First-principles data

Crystal & Space group & Functional & Result \\
\hline
monoclinic Ca$_2$N$_8$Si$_5$ & #9 & r2SCAN meta-GGA & lattice thermal conductivity in its best direction at 300 K by the Boltzmann equation in r2SCAN 7.54 W/(m K) \\
Cs2CdGeSe4 & Pca21 & r2SCAN+rVV10 & bulk modulus 23 GPa \\